DFT results

With r2SCAN, we obtain for Ti5Te in Cmmm a density of states within about 0.2 eV of the Fermi energy of 1.155 states/eV per atom. Calculations on a slab cut parallel to the (11-20) plane of AuBa3 (t ≈ 14 Å, outermost Au atoms replaced with Pd) with PBEsol yield a density of states within about 0.2 eV of the Fermi energy of 1.214 states/eV per atom.